First-principles data

Within MACE-MPA-0 (machine-learned potential), Heusler HfPd2Sn (Fm-3m) is found to have a bulk modulus K of 146 GPa.
Within GGA-PBEsol, Ti6Ni3AgAl2 (I4mm) is found to have a bulk modulus K of 131 GPa.
Mo (molybdenum) was studied in r²SCAN, where its bulk modulus K equals 272 GPa. Measurements on it find a bulk modulus of 272.5 GPa (298 K, isothermal).
Mo2IrCo (P4/mmm) was studied in PET-OMat-S (machine-learned potential), where its bulk modulus K equals 274 GPa.
Within GGA-PBEsol, La3Co2Si2N3 (I4/mmm) is found to have a bulk modulus K of 155 GPa.
Ca2MnO4 (dicalcium manganate) (Pbam) was studied in MACE-MPA-0 (machine-learned potential), where its bulk modulus K equals 125 GPa.
Cd5HgS5Se (Pm) was studied in Stillinger-Weber (force field), where its bulk modulus K equals 60 GPa.
TaNbPd12Zn2 (I4/mmm) was studied in PET-MAD-S 1.6 (machine-learned potential), where its bulk modulus K equals 158 GPa.
Within HSE06, CaZn2AlSn (F222) is found to have a bulk modulus K of 58 GPa.
PtCo3Ni (Cm) was studied in GGA-PBEsol, where its bulk modulus K equals 244 GPa.
Within PET-OMAD-S (machine-learned potential), Ba2AgIn2 (C2/m) is found to have a bulk modulus K of 31 GPa.
Li2BrI (I-42d) was studied in GGA-PBEsol, where its bulk modulus K equals 18 GPa.
K4ICl3 (Pm-3m) was studied in LDA, where its bulk modulus K equals 21 GPa.
Within PET-OMAD-S+D3(BJ) (machine-learned potential), Ga2Te3Se2 (C2/m) is found to have a bulk modulus K of 32 GPa.
Sr2FeNbO6 (strontium iron niobate) (P21/c) was studied in GGA-PBEsol (remark: not the ground state), where its bulk modulus K equals 150 GPa.
Pt2Ni3B2 (C2/m) was studied in PET-OMat-S (machine-learned potential), where its bulk modulus K equals 223 GPa.
Within PET-MAD-S 1.6 (machine-learned potential), Ba2SrCaSe2S2 (P2/m) is found to have a bulk modulus K of 47 GPa.
TiNb3Ni4 (I4mm) was studied in PET-OMat-S (machine-learned potential), where its bulk modulus K equals 173 GPa.
Ca2Cu2Si (C2/c) was studied in GGA-PBEsol, where its bulk modulus K equals 63 GPa.
Na3CaTa4N8 (R-3m) was studied in PET-MAD-S 1.6 (machine-learned potential), where its bulk modulus K equals 165 GPa.
Within MACE-MPA-0 (machine-learned potential), Fe3Co6NiPd5 (Cm) is found to have a bulk modulus K of 166 GPa.
Ag2Te2Se (C2/m) was studied in GGA-PBEsol, where its bulk modulus K equals 63 GPa.
Mg2ZrRh (P4mm) was studied in PET-MAD-S 1.6 (machine-learned potential) (remark: doubtful: it relaxed to a cell whose proportions differ from the given one's by over 8%), where its bulk modulus K equals 65 GPa.
Cd2Hg2Zn4Se7S (Pm) was studied in Stillinger-Weber (force field), where its bulk modulus K equals 62 GPa.